{"formula": "Y3Ni2Si2(100) slab", "sg": "Immm", "case": "8.0 Å slab", "xc": "r²SCAN", "workfunction [eV]": 3.48}
{"formula": "YCuBi2(100) slab", "sg": "P4/nmm", "case": "6.7 Å slab", "xc": "r2SCAN+D3(BJ)", "workfunction [eV]": 4.16}
{"formula": "W4Mo5", "sg": "I4/mmm", "case": "(110) surface, 6.7 Å film", "xc": "r2SCAN+SOC", "workfunction [eV]": 4.78}
{"formula": "Nb2MnPd(110) slab", "sg": "P4/mmm", "case": "4.1 Å slab", "xc": "BLYP", "workfunction [eV]": 3.57}
{"formula": "SrPd2P4(100) slab", "sg": "I4/mmm", "case": "10.3 Å slab", "xc": "LDA", "remark": "doubtful", "workfunction [eV]": 4.51}
{"formula": "TiAuAl(11-20) slab", "sg": "P-6m2", "case": "10.9 Å slab", "xc": "rev-vdW-DF2", "workfunction [eV]": 4.82}
{"formula": "Sc2N", "sg": "R-3m", "case": "(11-20) surface, 8.0 Å film", "xc": "GGA-PBEsol", "workfunction [eV]": 3.10}
{"formula": "Ta4Ir5Zn(110) slab", "sg": "P4/mmm", "case": "8.1 Å slab", "xc": "optPBE-vdW", "workfunction [eV]": 4.71}
{"formula": "beta-TiCu3(100) slab", "case": "4.3 Å slab", "xc": "GGA-PBEsol", "workfunction [eV]": 4.33}
{"formula": "Hf2CoNi6", "case": "film, in (001) orientation,, thickness: approx. 12 Å, indexing: ordered cell, substitution: Pd for outermost Ni", "xc": "r²SCAN", "remark": "doubtful", "workfunction [eV]": 4.76}
{"formula": "ScAg8Zn2", "case": "(110) film, about 8 Å thick (on the ordered crystal's own axes), with Au for the outermost Ag", "xc": "HSE06", "workfunction [eV]": 4.43}
{"formula": "Au5Ag2Cu(100) slab", "sg": "I4/mmm", "case": "8.0 Å slab", "xc": "r²SCAN", "workfunction [eV]": 4.67}
{"formula": "Sc4TiIn5(101) slab", "sg": "P4/mmm", "case": "9.3 Å slab", "xc": "GGA-PBEsol", "workfunction [eV]": 3.60}
{"formula": "PdNi4", "case": "film, in (110) orientation,, ≈9-Å-thick layer, film plane {100} in the underlying cubic frame", "xc": "LDA", "workfunction [eV]": 5.12}
{"formula": "Hf2VS4Te2", "case": "substitutional nitrogen on the sulfur site (next to 1 Hf and 2 V) in a sheet, substitution level 1/12", "xc": "HSE06", "remark": "doubtful: this k-mesh is coarse for a metal", "workfunction [eV]": 5.70}
{"formula": "HfRh2Al5", "sg": "I4/mmm", "case": "(100) surface, 8.1 Å film", "xc": "HSE06", "workfunction [eV]": 4.59}
{"formula": "Ta5Sn", "sg": "Cmmm", "case": "(010) surface, 6.8 Å film", "xc": "r2SCAN+SOC", "workfunction [eV]": 5.00}
{"formula": "GeSi3C3Sn", "sg": "Amm2", "case": "(010) surface, 17.2 Å film", "xc": "r2SCAN+SOC", "workfunction [eV]": 4.95}
{"formula": "Zr2CoNiSb2(110) slab", "sg": "I-42d", "case": "8.5 Å slab", "xc": "r²SCAN", "workfunction [eV]": 4.11}
{"formula": "BaMg5Ga2(010) slab", "sg": "Immm", "case": "12.2 Å slab", "xc": "r²SCAN", "workfunction [eV]": 3.22}
{"formula": "Hf3ZrSeTe7", "case": "2D slab", "xc": "GGA-PBEsol", "workfunction [eV]": 4.85}
{"formula": "Hf3CSb", "sg": "Cmcm", "case": "(100) surface, 3.5 Å film", "xc": "r²SCAN", "workfunction [eV]": 3.45}
{"formula": "AuSnBi2(100) slab", "sg": "Pmmn", "case": "5.9 Å slab", "xc": "optB88-vdW", "workfunction [eV]": 4.38}
{"formula": "CaAg2ZnF8(010) slab", "sg": "C2/m", "case": "10.3 Å slab", "xc": "vdW-DF3-opt2", "workfunction [eV]": 7.33}
{"formula": "WRu2Ga(110) slab", "sg": "P4/mmm", "case": "4.2 Å slab", "xc": "TM", "workfunction [eV]": 4.91}
{"formula": "AgAl5", "sg": "P-3m1", "case": "(10-10) surface, 12.4 Å film", "xc": "HSE06", "workfunction [eV]": 4.30}
{"formula": "Mg2Sc2Pt3(10-11) slab", "sg": "R-3m", "case": "11.6 Å slab", "xc": "MS1", "workfunction [eV]": 2.93}
{"formula": "SnSb3Te6", "case": "substitutional selenium on the tellurium site (site 3 of 6) in a sheet, substitution level 1/12", "xc": "vdW-DF-cx", "workfunction [eV]": 4.79}
{"formula": "CaLa2Zn(001) slab", "sg": "Immm", "case": "6.1 Å slab", "xc": "N12", "workfunction [eV]": 2.38}
{"formula": "Hf3Zn2(101) slab", "sg": "P4/mmm", "case": "9.5 Å slab", "xc": "HSE06", "workfunction [eV]": 3.98}
{"formula": "Ni5Si", "case": "film, in (010) orientation,, slab thickness of about 11 Å", "xc": "MS1", "remark": "doubtful", "workfunction [eV]": 4.24}
{"formula": "MgCu2O3", "sg": "Pmmn", "case": "(010) surface, 14.0 Å film", "xc": "LDA+U", "workfunction [eV]": 6.02}